Simulation summary

Crystal	Space group	Method	Mean atomic volume [Å³ per atom]
Cs3Na6SbAs2O12	I222	PBEsol	17
AuGaSe2	Ibam	r²SCAN+D3(BJ)	23